Calculated properties

zinc-blende AlAs, S_i diffusion, neutral charge state by r2SCAN -> 3D migration energy barrier E_m 0.85 eV